{"formula": "Na2LiAlSb2", "sg": "Ibam", "xc": "r2SCAN+SOC", "r2SCAN Eg w/ SOC [eV]": 0.75}
{"formula": "Tl2Ag2GeTe4", "sg": "No. 42", "xc": "r2SCAN+SOC", "r2SCAN Eg w/ SOC [eV]": 0.24}
{"formula": "Tl2UF8", "sg": "I4/mmm", "xc": "r2SCAN+SOC", "r2SCAN Eg w/ SOC [eV]": 1.79}
{"formula": "CuIn2PS2", "sg": "No. 119", "xc": "r2SCAN+SOC", "r2SCAN Eg w/ SOC [eV]": 0.20}